crystal & space group & system & theory & work function [eV] \\
\hline
Zr3CoNi2Al3 & P-62m, No. 189 & (10-10) slab, slab thickness = 11.7 Å & DFT-r2SCAN & 3.73 \\
Ba3In2Ge2 & Immm, No. 71 & (100) slab, slab thickness = 6.7 Å & DFT-r2SCAN & 2.72 \\